Calculated properties

| Formula | Space group | Case | Theory | Remark | Result |
|---|---|---|---|---|---|
| hexagonal Nb5Ge3 | - | r2SCAN lattice parameters and atomic positions | DFT-r2SCAN | - | Sharvin conductance per unit area through the (0001) plane 0.314 ×10¹⁵ S/m²; Sharvin conductance per unit area through the (10-10) plane 0.231 ×10¹⁵ S/m²; Sharvin conductance per unit area through the (11-20) plane 0.232 ×10¹⁵ S/m²; Sharvin conductance per unit area through the (10-11) plane 0.295 ×10¹⁵ S/m² |
| ZrTi2Ga4 | I4/mmm | r2SCAN structure | DFT-PBEsol | - | Sharvin conductance per unit area through the (001) plane 0.743 ×10¹⁵ S/m²; Sharvin conductance per unit area through the (100) plane 0.480 ×10¹⁵ S/m²; Sharvin conductance per unit area through the (110) plane 0.457 ×10¹⁵ S/m²; Sharvin conductance per unit area through the (101) plane 0.634 ×10¹⁵ S/m²; Sharvin conductance per unit area through the (111) plane 0.595 ×10¹⁵ S/m² |
| tetragonal lanthanum palladium silicide LaPd2Si2 | I4/mmm, tetragonal | - | DFT-PBEsol | not checked against measurements | Sharvin conductance per unit area through the (001) plane 0.745 ×10¹⁵ S/m²; Sharvin conductance per unit area through the (100) plane 0.541 ×10¹⁵ S/m²; Sharvin conductance per unit area through the (110) plane 0.532 ×10¹⁵ S/m²; Sharvin conductance per unit area through the (101) plane 0.603 ×10¹⁵ S/m²; Sharvin conductance per unit area through the (111) plane 0.565 ×10¹⁵ S/m²; orientation-averaged ballistic conductance per unit area 0.633 ×10¹⁵ S/m² |
| L12 TiRh3 | - | - | DFT-r2SCAN | not checked against measurements | Sharvin conductance per unit area through the (001) plane 1.06 ×10¹⁵ S/m²; Sharvin conductance per unit area through the (110) plane 1.04 ×10¹⁵ S/m²; Sharvin conductance per unit area through the (111) plane 1.06 ×10¹⁵ S/m²; orientation-averaged ballistic conductance per unit area 1.05 ×10¹⁵ S/m² |
| tetragonal lanthanum bismuth nitride La2BiN | P4/nmm, tetragonal | r2SCAN lattice parameters and atomic positions | LAK | without dispersion, so weakly bound layers or chains may lie too far apart; its Fermi surface is small, so slight doping could change this greatly; it has a gap, or nearly one, in some functional, so may be no metal | Sharvin conductance per unit area through the (001) plane 0.0112 ×10¹⁵ S/m²; Sharvin conductance per unit area through the (100) plane 0.0131 ×10¹⁵ S/m²; Sharvin conductance per unit area through the (110) plane 0.0141 ×10¹⁵ S/m²; Sharvin conductance per unit area through the (101) plane 0.0142 ×10¹⁵ S/m²; Sharvin conductance per unit area through the (111) plane 0.0148 ×10¹⁵ S/m² |
| orthorhombic Ca2Ag7 intermetallic | Cmcm, orthorhombic | after r2SCAN structural relaxation, unit cell with b < a < c | DFT-PBEsol | - | Sharvin conductance per unit area through the (001) plane 0.480 ×10¹⁵ S/m²; Sharvin conductance per unit area through the (100) plane 0.428 ×10¹⁵ S/m²; Sharvin conductance per unit area through the (010) plane 0.418 ×10¹⁵ S/m²; Sharvin conductance per unit area through the (110) plane 0.421 ×10¹⁵ S/m²; Sharvin conductance per unit area through the (101) plane 0.449 ×10¹⁵ S/m²; Sharvin conductance per unit area through the (011) plane 0.432 ×10¹⁵ S/m² |
| tetragonal Ta3Be2 intermetallic | P4/mbm, tetragonal | r2SCAN lattice parameters and atomic positions | r2SCAN+SOC | - | Sharvin conductance per unit area through the (001) plane 0.940 ×10¹⁵ S/m²; Sharvin conductance per unit area through the (100) plane 0.672 ×10¹⁵ S/m²; Sharvin conductance per unit area through the (110) plane 0.638 ×10¹⁵ S/m²; Sharvin conductance per unit area through the (101) plane 0.912 ×10¹⁵ S/m²; Sharvin conductance per unit area through the (111) plane 0.873 ×10¹⁵ S/m² |
| B19 MoIr | Pmma, orthorhombic | - | DFT-HSE06 | not checked against measurements | Sharvin conductance per unit area through the (111) plane 1.12 ×10¹⁵ S/m²; orientation-averaged ballistic conductance per unit area 1.08 ×10¹⁵ S/m² |
| La3Ta2N6 | I4/mmm | r2SCAN structure | r2SCAN+SOC | - | Sharvin conductance per unit area through the (001) plane 0.0260 ×10¹⁵ S/m²; Sharvin conductance per unit area through the (100) plane 0.236 ×10¹⁵ S/m²; Sharvin conductance per unit area through the (110) plane 0.251 ×10¹⁵ S/m²; Sharvin conductance per unit area through the (101) plane 0.231 ×10¹⁵ S/m²; Sharvin conductance per unit area through the (111) plane 0.249 ×10¹⁵ S/m² |
| orthorhombic ScPtGa intermetallic | Pnma, orthorhombic | after r2SCAN structural relaxation, unit cell with b < a < c | DFT-r2SCAN | - | Sharvin conductance per unit area through the (111) plane 0.580 ×10¹⁵ S/m² |
| cubic Mg3Ru2 intermetallic | P4132, cubic | r2SCAN lattice parameters and atomic positions | LAK | - | Sharvin conductance per unit area through the (001) plane 0.220 ×10¹⁵ S/m²; Sharvin conductance per unit area through the (110) plane 0.231 ×10¹⁵ S/m²; Sharvin conductance per unit area through the (111) plane 0.244 ×10¹⁵ S/m² |
| Nb3In | Pm-3n | r2SCAN structure | DFT-r2SCAN | the lattice has imaginary phonons at 295 K in one or more functionals | Sharvin conductance per unit area through the (001) plane 0.826 ×10¹⁵ S/m²; Sharvin conductance per unit area through the (110) plane 0.869 ×10¹⁵ S/m²; Sharvin conductance per unit area through the (111) plane 0.885 ×10¹⁵ S/m² |